Calculated properties

With LAK on r2SCAN geometries, we obtain for a Zn atom (bonded to 4 O; 3.76 Å from the defect) at an O vacancy (charge 0; the missing O was bonded to 1 In and 2 Ga; nearest metals Ga at 1.4 Å, Ga at 1.5 Å, In at 2.3 Å, In at 3.3 Å and In at 3.7 Å) in amorphous InGaZnO4 quenched at 270 K/ps (remark: such values missed their lab check; a learned potential made the glass; includes a lasting rearrangement of the glass) a ⁶⁷Zn quadrupole coupling constant (C_Q) of 24.4 MHz.
Calculations on Mg on Si's site in diamond cubic Si in Fd-3m (charge -1, spin 1/2, about C3v symmetry, nucleus: Si with 3 Si at 2.32 to 2.34 Å and 1 Mg at 2.51 Å, 4.17 Å from the atom with the most spin, mean of 3 alike) with r2SCAN on HSE06 geometries (remark: rough, as it's sensitive to the k-mesh; the isotropic part lacks core polarization) yield an A_iso(²⁹Si) of -12.2 MHz and a ²⁹Si anisotropic hyperfine parameter b (with A∥ = a + 2b) of -3.95 MHz.
With HSE06-D3//r2SCAN+rVV10, we obtain for C2H6 adsorbed on amorphous SiO2 with 4.1 Si-CH3 per nm² (coverage 0.69 per nm², intact) (remark: not checked against measurements; one small patch, and a learned potential made the glass) a binding energy to the surface (negative if bound) of -0.38 eV.
Calculations on a Br atom (in BrSi; bonded to Si) of reacted SiBr4 (split into BrSi (on Rh) and 3 × Br (on Rh)) on clean Rh(111) (coverage 1.01 per nm²) with PBEsol ΔSCF on r2SCAN+rVV10 geometries (remark: its lab check passed, but had no case like this; other products may be lower) yield a Br 3d5/2 core-electron binding energy (CEBE) from EF on a scale anchored to one measured line of 69.36 eV.
Calculations on SrPt2Cd4 intermetallic in P4_2/mnm, tetragonal (r2SCAN structure) with r2SCAN + spin-orbit coupling + Boltzmann transport with a constant mean free path (remark: not checked against measurements) yield a [ρ(B) − ρ(0)]/ρ(0) (orbital, B ⊥ J, mean of three axes, Bλ = 100 T nm) of 5.1 %, a [ρ(B) − ρ(0)]/ρ(0) (orbital, B ⊥ J, mean of three axes, Bλ = 1000 T nm) of 95 %, an orbital magnetoresistance with field parallel to current (average of three axes, B times mean free path = 100 T nm) of 1.2 % and an orbital magnetoresistance with field parallel to current (average of three axes, B times mean free path = 1000 T nm) of 18 %.
Calculations on Li3In2 intermetallic in R-3m, rhombohedral (r2SCAN structure) with LAK + Boltzmann transport with a constant mean free path (remark: the same calculation in r2SCAN missed its lab check) yield an apparent carrier concentration from the magnitude of the mean Hall coefficient at 295 K of 1.71 ×10²² cm⁻³ and a Hall mobility at 295 K normalized to a 1 nm mean free path of 2.13 cm2/V·s.
With scalar-relativistic r2SCAN, we obtain for the Cs–La pair (neutral atoms, isolated) (lowest electronic state found, spin-unrestricted) a S² expectation value at an internuclear distance of 2.4 Å of 2.47, a S² expectation value at an internuclear distance of 2.6 Å of 2.47, a S² expectation value at an internuclear distance of 2.8 Å of 6.01, a S² expectation value at an internuclear distance of 3 Å of 6.01 and a S² expectation value at an internuclear distance of 3.25 Å of 2.30.
With rev-vdW-DF2, we obtain for the surface reaction Al(acac)Cl2(ads) → AlCl2(ads) + acac(ads) on RhAl(110) with Al/Rh termination (acac: acetylacetonate) (remark: this method puts whole depositions too far uphill) a reaction energy at infinite separation of the adsorbed species of 0.72 eV.
With ωB97M-V/SMD//B3LYP-D4 with no outer waters, we obtain for the aqueous conversion of [SiO(C2H5O2)(OH)2]⁻ (tetrahedral, singlet, ligand bound by 1 alcohol O, protonated at alcohol O) to [Si(C2H4O2)(OH)3]⁻ (trigonal bipyramidal, singlet, ligand bound by 2 alcohol O) (balanced by liquid water; ligand, in any protonation state: ethylene glycol) (remark: not checked against measurements) a standard free energy change ΔG° at 25 °C of -1.7 kJ/mol.
With HSE06, we obtain for substitutional F on the O site in amorphous Ga-Zn-O (Ga:Zn = 1:1) (at an O site originally bonded to Ga at 1.89 Å, Zn at 1.94 Å, Zn at 1.97 Å, Zn at 2.05 Å, Fermi level at the conduction band minimum, against ½F2 and ½O2) (remark: a learned potential made the glass; not checked against measurements; one site in one model; includes a lasting rearrangement of the glass) a defect formation energy, q = +1 of 0.15 eV and a defect formation energy, q = -1 of -0.08 eV.
Calculations on a dangling bond on an N atom bonded to two Si, near Si3N4/polar-GaN interfaces (5.5 Å into the amorphous Si3N4 from interface 1, the Ga face, (0001), of GaN against Si3N4, total charge 0, reaction: N• + H2 → N-H + H) with HSE06 (remark: one path at one site in one model; an end point may not be fully relaxed; more than one step, with one saddle converged; the path dips below its end; not checked against measurements) yield an Ea,rev of 1.16 eV.
With r2SCAN+rVV10 on r2SCAN geometries, we obtain for cleavage along a (111) plane doped with Ga at Cu sites in Cu in Fm-3m, cubic (4.52 Ga per nm² or 1 per 4 primitive cells of the plane, neutral cell, cut between atomic planes 2.06 Å apart) (remark: not checked against measurements) a relaxed work of separation W_sep (both surfaces combined) of 3.31 J m⁻².
With RPBE, we obtain for a single Cu adatom at an A step (with a square microfacet) of Ru(0001) a step-foot site energy referenced to the terrace of -0.695 eV.
With r2SCAN + Boltzmann transport with a constant mean free path, we obtain for KGa in Pnma (r2SCAN structure, axes b < c < a) (remark: this method missed its lab check; the mean Hall coefficient's sign depends on the scattering that is assumed; may not be converged; the bands' parts of the mean Hall coefficient nearly cancel, so unequal scattering could change even its sign; so anisotropic that a polycrystal's value can lie far from the mean; numerically unsure, as it hardly conducts in one direction) a weak-field ordinary Hall coefficient at 295 K with the magnetic field along the a axis of 0.069 ×10⁻¹⁰ m³/C, an ordinary Hall effect (OHE) coefficient in a weak b-axis magnetic field at 295 K (negative for electrons) of -43.1 ×10⁻¹⁰ m³/C, a low-field ordinary RH (295 K, H ∥ c) of 24.9 ×10⁻¹⁰ m³/C and an orientation-averaged normal Hall coefficient at 295 K (low field, negative for n-type conduction) of -6.06 ×10⁻¹⁰ m³/C.
Calculations on Au on Hf's site in monoclinic HfO2 in P21/c (net spin 0 μB at charge -1 and 1 μB at charge -2) with HSE06 yield a configuration coordinate displacement ΔQ for the -1/-2 transition of 2.48 amu^½ Å and a ΔR_max between charge states -1 and -2 of 0.17 Å.
With r2SCAN+rVV10 on rescaled rev-vdW-DF2 geometries, we obtain for the CoSi(100) slab with one Mg atom substituted at the Si site 3.0 Å below its Co/Si-terminated surface (remark: the same calculation in rev-vdW-DF2 missed its lab check on pure metals; the slab may have a lower magnetic state) a solute segregation energy (zero at the corresponding site 4.4 Å deep, negative where this site is more stable) of 0.00 eV.
With PBEsol, we obtain for layered hexagonal (held flat) Al0.67Sc0.33N with B on 16.7% of the cation sites (clamped to the wurtzite phase's (0001) plane at -1% biaxial strain, one quasi-random Al24Sc16B8N48 cell) (remark: not checked against measurements) an energy relative to the wz film of 198.0 meV per formula unit.
Calculations on the gas-phase reaction Cu(dmae)2 → Cu(dmae) + dmae (dmae: 2-dimethylaminoethoxo) with PBE0-D3(BJ) yield a d(Cu-O) to the leaving ligand in the reactant of 1.865 Å, a d(Cu-N) to the leaving ligand in the reactant of 2.063 Å, a summed Wiberg-Mayer bond order to the departing ligand of 0.64, a Bader fragment charge of the leaving ligand before dissociation of -0.55 e and a ΔE_elec for dissociation into unrelaxed fragments of 413 kJ/mol.
With ωB97M-V//ωB97X-D3(BJ), we obtain for the gas-phase dissociative electron attachment e⁻ + SiCl2(OEt) → SiCl2⁻ + OEt (remark: not checked against measurements; a structure keeps a stray imaginary mode) a thermochemical threshold at 0 K of 1.76 eV.
With transition-state theory on ωB97M-V//r2SCAN+rVV10, we obtain for the reaction O-H* + Ru(PhEt)(Et-chd) → O-Ru(Et-chd)(PhEt·H)* (Ru(PhEt)(Et-chd) = (1-ethyl-1,4-cyclohexadiene)(ethylbenzene)ruthenium) on a-Ta2O5 (4.7 OH/nm²) (1.27 nm² cell, gas at 10 Pa) (remark: r2SCAN+rVV10 missed its lab check on sticking probabilities; a lower path may exist; one patch of a glass that a learned potential made; the path runs on past a lower product; the product can fall back, so it assumes a further step that takes 1 s; the slab has a lower form; with estimated vibrations) a base-10 logarithm of the per-site net rate in s⁻¹ at 150 °C, assuming no competing reactions of -7.5, a base-10 logarithm of the per-site net rate in s⁻¹ at 250 °C, assuming no competing reactions of -6.7, a base-10 logarithm of the per-site net rate in s⁻¹ at 350 °C, assuming no competing reactions of -7.9 and a base-10 logarithm of the per-site net rate in s⁻¹ at 450 °C, assuming no competing reactions of -9.0.
With r2SCAN-D4//ωB97X-D3(BJ), we obtain for the gas-phase DEA pathway of CoF(OH) with CoF⁻ as the ionic fragment and OH as the neutral fragment (remark: not checked against measurements) a thermochemical threshold at 0 K of 2.78 eV.
Calculations on one Ne atom in amorphous phase of ZrO2 (at one cell's lowest site, centred 2.32 Å from the nearest atom of the undisturbed glass, closest contact Ne to O 2.48 Å, at rest) with r2SCAN+rVV10 (remark: a learned potential made the glass) yield a harmonic vibrational frequency of the guest's highest mode with the glass atoms frozen of 250 cm^-1, a 2nd highest harmonic normal-mode frequency of the gas species with the glass network fixed of 170 cm^-1 and an ω_harm of the guest (3rd highest mode, fixed host) of 110 cm^-1.
Calculations on P on the N site in beta-Si3N4 in P6_3/m, hexagonal (on the N site with 3 Si neighbours at a mean 1.73 Å, net spin 0 μB at charge +2 and 1 μB at charge +1) with HISS (remark: one charge is never the lowest (negative U); such values missed their lab check) yield a vertical emission energy for recombination of a conduction band electron with the defect in charge state +2 of 2.27 eV, an E_opt (vertical), electron photoionization to the conduction band from charge +1 of 6.41 eV, a photon energy of vertical emission on hole capture at charge +1, if radiative of 0.22 eV and a vertical hole photoionization energy of the defect in charge state +2 of 4.36 eV.
Calculations on C on the S site in ordered GeSe0.75S0.25 in P-1, triclinic (an ordered alloy) with r2SCAN+rVV10 with HSE06 band edges (remark: a further charge may be stable) yield a most positive stable charge of 0.00 e and a lowest stable defect charge state of -2 e.